Relaxed structures from a DFT study of Ca on Ga's site next to Li on Ga's site in Ga2O3 (C2/m); on the Ga site with 4 O at a mean 1.84 Å and the Ga site with 6 O at a mean 2.00 Å

They can include metastable forms, forms that only their symmetry keeps from distorting, and reference structures, such as a clean host or a free molecule. Many lattices were held, and may come from another functional. Learned potentials proposed many of the starting structures, and made any amorphous part.

A supercell with the defect (1 Ca, 66 Ga, 1 Li and 102 O atoms, net moment 1 μB), relaxed in HSE06:
170
Lattice="-3.3507 -4.5598 -11.2842 -1.3888 -12.1593 5.641 -10.8679 6.0797 -5.6454" pbc="T T T"
Ga -13.613 1.505 -15.255
O -13.043 -4.563 -13.506
O -13.057 -1.517 -13.516
O -13.043 1.518 -13.518
Ga -10.18 -3.074 -12.937
Ga -10.173 -0.03 -12.937
O -9.187 -4.591 -12.67
O -9.198 -1.551 -12.639
Ga -13.392 -3.042 -12.35
Ga -13.383 -6.081 -12.339
Ga -7.294 -1.638 -12.259
Ga -13.396 0.003 -12.347
O -11.524 -6.078 -11.655
O -5.384 -4.555 -11.659
O -11.534 -3.025 -11.662
O -11.522 -0.009 -11.664
O -7.44 -6.076 -10.961
O -13.539 -7.629 -10.927
O -13.579 -4.551 -10.948
O -7.449 -3.066 -10.893
O -13.585 -1.507 -10.935
Ga -11.923 -10.631 -10.297
Ga -11.653 -7.554 -10.18
Ga -5.585 -6.106 -10.234
Ga -11.713 -4.534 -10.242
Ga -5.537 -3.049 -10.236
Ga -11.701 -1.511 -10.243
Ga -11.698 1.529 -10.232
O -9.825 -4.489 -9.972
O -3.669 -6.113 -9.915
O -9.795 -1.512 -9.903
O -9.778 1.517 -9.911
O -9.84 -7.491 -9.765
Ga -8.82 -6.012 -9.696
Ga -8.799 -3.026 -9.595
Ga -8.826 -0.005 -9.558
O -9.102 -10.32 -9.396
O -11.904 -12.11 -9.105
O -12.023 -9.182 -9.112
O -12.164 -6.02 -9.094
O -5.818 -4.56 -9.104
O -12.072 -3.011 -9.08
O -5.877 -1.539 -9.056
O -12.017 0.01 -9.086
O -12.015 3.052 -9.083
O -5.938 -7.625 -9.038
O -8.605 -9.721 -8.348
O -8.172 -5.787 -8.019
O -8.324 -2.972 -7.838
O -8.311 0.023 -7.814
O -8.302 -12.282 -7.712
Ga -5.457 -13.679 -7.303
Ga -5.41 -10.665 -7.313
Ga -11.651 -9.163 -7.317
Ga -5.358 -7.602 -7.288
Ga -11.661 -6.056 -7.332
Ga -5.462 -4.562 -7.318
Ga -11.569 -3.031 -7.316
Ga -5.436 -1.527 -7.283
Ga -11.545 0.007 -7.315
Ga -11.55 3.046 -7.314
Ca -8.658 -7.666 -7.061
O -4.43 -12.183 -7.016
O -10.587 -10.661 -7.001
O -4.415 -9.15 -7.035
O -10.811 -7.609 -7.041
O -4.426 -6.057 -7.029
O -10.606 -4.565 -7.047
O -4.45 -3.049 -7.016
O -10.571 -1.516 -7.017
O -10.558 1.529 -7.022
O -10.568 4.567 -7.041
Ga -8.672 -4.537 -6.716
Ga -2.553 -3.048 -6.687
Ga -8.666 -1.5 -6.664
Ga -8.651 1.542 -6.674
Ga -8.725 -10.847 -6.484
O -6.766 -13.704 -5.972
O -6.784 -10.66 -6.049
O -12.944 -9.159 -5.989
O -6.653 -7.647 -5.971
O -12.947 -6.051 -5.979
O -6.758 -4.529 -6.002
O -6.772 -1.497 -5.988
O -6.754 1.554 -5.998
O -8.814 -9.283 -5.307
O -8.817 -5.986 -5.297
O -2.712 -4.572 -5.305
O -8.829 -3.013 -5.282
O -2.708 -1.523 -5.282
O -8.821 0.023 -5.26
O -8.813 3.058 -5.28
O -8.839 -12.251 -5.181
Ga -6.97 -6.106 -4.659
Ga -6.9 -12.197 -4.551
Ga -6.923 -9.12 -4.627
Ga -13.057 -7.592 -4.601
Ga -6.942 -3.044 -4.61
Ga -6.939 -0.004 -4.575
Ga -6.897 3.054 -4.612
O -5.02 -15.179 -4.278
O -4.995 -12.17 -4.273
O -5.015 -9.138 -4.255
O -11.133 -7.599 -4.274
O -5.062 -6.089 -4.255
O -11.172 -4.551 -4.264
O -5.041 -3.036 -4.277
O -11.144 -1.528 -4.258
O -5.03 0.003 -4.274
O -11.187 1.512 -4.279
Ga -4.002 -13.684 -3.975
Ga -4.015 -10.644 -3.97
Ga -10.151 -9.128 -4.016
Ga -4.056 -7.599 -3.985
Ga -10.144 -6.064 -4.023
Ga -4.068 -4.57 -4.037
Ga -10.157 -3.049 -3.985
Ga -4.046 -1.525 -3.994
Ga -10.181 0.006 -3.984
Ga -10.181 3.021 -4.005
O -7.24 -10.653 -3.451
O -7.286 -4.572 -3.461
O -7.303 -7.607 -3.437
O -7.266 -1.535 -3.423
O -7.242 1.544 -3.441
O -3.546 -4.571 -2.298
O -3.567 -13.686 -2.196
O -3.599 -10.635 -2.187
O -9.692 -9.118 -2.228
O -3.629 -7.581 -2.197
O -9.71 -6.063 -2.222
O -9.68 -3.047 -2.212
O -3.593 -1.556 -2.226
O -3.593 1.474 -2.196
Ga -6.815 -10.636 -1.672
Ga -6.818 -7.587 -1.67
Ga -6.872 -4.593 -1.713
Ga -6.818 -1.562 -1.647
O -5.839 -12.161 -1.371
O -5.851 -9.109 -1.357
O -11.975 -4.551 -1.397
O -5.861 -3.105 -1.292
O -5.872 -6.067 -1.216
Ga -10.069 -7.603 -1.108
Ga -3.888 -6.032 -1.064
Ga -10.079 -4.541 -1.074
Ga -3.867 -3.087 -1.088
Ga -3.92 -0.057 -1.051
Ga -3.94 -12.159 -1.032
Ga -3.936 -9.109 -1.044
O -2.04 -9.115 -0.364
O -8.165 -7.556 -0.351
O -1.995 -6.126 -0.374
O -1.994 -2.998 -0.366
O -8.147 -4.625 -0.335
O -3.981 -4.549 0.206
O -10.332 -6.098 0.327
O -4.111 -10.62 0.374
O -4.071 -7.598 0.372
Li -5.693 -4.271 0.67
Ga -2.159 -7.597 1.012
Ga -2.263 -4.565 1.049
Ga -2.216 -10.634 1.053
O -6.363 -9.053 1.406
Ga -5.442 -10.64 1.671
Ga -5.198 -7.685 1.795
O -2.553 -12.16 2.206
O -2.583 -9.101 2.207
O -2.555 -6.103 2.208
Ga -2.09 -12.158 3.974
